Calculations on scandium(III) nitride (ScN) [Fm3̄m] (in shear on (111) along [11-2], other stresses relaxed) with r²SCAN (remark: past the first instability in r2SCAN) yield an interatomic distance of the most elongated Sc-N neighbor pair at 52.5% applied shear strain of 2.789 Å.